At the HSE level, Ga on Zr's site next to Hf on Zr's site in monoclinic ZrO2 (P21/c) (charge 0, spin 1/2, about C1 symmetry, nucleus: Zr with 7 O at 2.03 to 2.28 Å, 2.28 Å from the atom with the most spin) (remark: a lower, rearranged state exists; the isotropic part is numerically unsure by about 3 MHz; the isotropic part lacks core polarization) shows a smallest-magnitude principal value of the ⁹¹Zr hyperfine tensor of 8.87 MHz, an A(⁹¹Zr) principal value (middle in magnitude) of 9.39 MHz and a largest-magnitude principal value of the ⁹¹Zr hyperfine tensor of 11.0 MHz.